DFT results

Q: What does DFT (PBEsol) give for ordered Rb0.75Li0.25I2 (Cm)?
A: The mean distance from the Li site to its 8 nearest neighbours is 3.501 Å.